At the r²SCAN level, tetragonal Fe1 Pt2 Rh1 (No. 119) (remark: doubtful) shows a V/N of 14 Å³ per atom.

At the PBEsol level, orthorhombic Co2 Hf3 Pt2 Si5 (No. 25) shows a V/N of 16 Å³ per atom.

According to r²SCAN, MoNiAg2Al6 (Amm2) (at 3 GPa) has a cell parameter a of 4.442 Å, a cell length b of 4.414 Å, a c-axis lattice parameter of 14.86 Å, a density ρ of 6.067 g/cm3, an average nearest-neighbor distance ⟨dNN⟩ of 2.576 Å and a shortest Ni–neighbor distance in the first coordination shell of 2.442 Å.

According to PET-OMAD-S (machine-learned potential), tetragonal Ga2 Ge2 N1 Y2 (No. 139) has a ΔHf of -0.6 eV atom⁻¹.

According to SevenNet-l3i5+D3(BJ) (machine-learned potential), monoclinic O2 S1 Se1 Te2 (No. 6) (biaxially strained by +2% in the (001) plane) (remark: doubtful: it relaxed to a cell whose proportions differ from the given one's by over 8%) has an E_strain of 2.560 meV/atom and a half-trace of the in-plane stress tensor (compression negative) of 1.135 GPa.

At the HSE06 level, hexagonal Ge1 Hf3 Si2 Ta3 (No. 189) shows a calculated energy gap of 0.0 eV.

According to HSE06, rhombohedral Cu4 Fe3 (No. 146) (remark: doubtful: it includes the strain energy of another functional's geometry) has a ΔHf of 0.1 eV atom⁻¹.

According to PBEsol, MgScAlHfO6 (R3) has a C13 of 110.4 GPa, a C33 of 270.8 GPa, a C44 of 86.40 GPa, a Poisson's ratio (Voigt–Reuss–Hill average) of 0.290, a polycrystalline longitudinal sound velocity of 7.297 km/s and an isotropic aggregate VS of 3.970 km/s.

At the PBEsol level, orthorhombic Pb4 S1 Se2 Te1 (No. 66) shows a ΔHf of -0.5 eV atom⁻¹.

According to r²SCAN, monoclinic Be1 Pb3 Sn2 Te6 (No. 12) has an electron effective mass m* of 0.17 mₑ.

According to r²SCAN, monoclinic Al1 Hf1 N6 Zr4 (No. 12) has a density ρ of 7.045 g/cm3, an average nearest-neighbor distance ⟨dNN⟩ of 2.047 Å, a cell parameter a of 12.37 Å, a cell length b of 3.260 Å, a c-axis lattice parameter of 8.049 Å and a conventional unit cell angle β of 108.1 °.

At the HSE06 level, cubic Cd1 O6 Sr2 U1 (No. 225) shows a V/N of 15 Å³ per atom.

According to PBEsol, orthorhombic Ag1 Al8 Ni6 Rh1 (No. 65) has a density ρ of 6.518 g/cm3, an average nearest-neighbor distance ⟨dNN⟩ of 2.498 Å, a cell parameter a of 5.787 Å, a cell length b of 23.81 Å, a c-axis lattice parameter of 2.880 Å and a mean Rh-site bond distance (CN = 12) of 2.705 Å.

According to SevenNet-l3i5 (machine-learned potential), monoclinic Ag4 Au3 In2 (No. 12) has a Voigt–Reuss–Hill shear modulus of 7.82 GPa, a VRH Young's modulus of 22.84 GPa, a Poisson's ratio (Voigt–Reuss–Hill average) of 0.459, a polycrystalline longitudinal sound velocity of 2.925 km/s, an isotropic aggregate VS of 0.801 km/s and a Debye temperature from elastic constants of 102.1 K.

At the HSE06 level, orthorhombic Ag2 Cd1 Cs2 Mg1 S4 (No. 21) shows a V/N of 29 Å³ per atom.

According to r²SCAN, MgZnPbCrO6 (R3) has a density ρ of 6.181 g/cm3, an average nearest-neighbor distance ⟨dNN⟩ of 1.878 Å, a cell parameter a of 5.425 Å, a c-axis lattice parameter of 14.07 Å and a mean Cr-site bond distance (CN = 6) of 1.888 Å.

At the LDA level, tetragonal Fe1 O3 Sc1 (No. 99) (remark: doubtful: it includes the strain energy of another functional's geometry) shows a ΔHf of -2.5 eV atom⁻¹.

According to r2SCAN+D3(BJ), 2H-copper aluminum oxide (No. 194) ([11-20] axis strained uniaxially by +1.6%) has a calculated minimum direct energy gap of 2.844 eV.

At the r²SCAN level, orthorhombic magnesium aluminate (No. 63) (biaxially strained by +3.6% in the (001) plane) shows a longest center-to-vertex distance in the Al coordination polyhedron of 2.045 Å and an out-of-plane strain normal to (001) of -1.704 %.

At the MACE-MPA-0 (machine-learned potential) level, hexagonal Ag3 Co12 Pd1 (No. 187) (remark: without LO-TO splitting) shows a highest optical phonon frequency at Γ of 286 1/cm.

At the PET-OMat-S (machine-learned potential) level, tetragonal Mo4 Nb5 W1 (No. 123) shows a ΔHf of -0.1 eV atom⁻¹.

At the SG4 level, monoclinic Au1 Cu1 Na2 Se2 (No. 12) shows a V/N of 25 Å³ per atom.

According to MACE-MPA-0 (machine-learned potential), cubic Al1 O1 Sc3 (No. 221) (+3% equibiaxial strain in (111), other strain components zero) has an E_strain of 20.24 meV/atom and a half-trace of the in-plane stress tensor (compression negative) of 5.983 GPa.

According to PBEsol, tetragonal Ga3 Nb4 (No. 139) has a ΔHf of -0.2 eV atom⁻¹.